Simulation summary

Within r2SCAN+rVV10, Bi$_2$Sc$_2$AlN$_5$ in No. 160 is found to have an electronic DOS in a window of about ±0.2 eV centered on the Fermi energy of 0.139 states/eV per atom.
Within hybrid DFT (HSE06), CoTe$_5$ in No. 10 (P = 1 GPa) (remark: doubtful) is found to have an electronic DOS in a window of about ±0.2 eV centered on the Fermi energy of 0.495 states/eV per atom.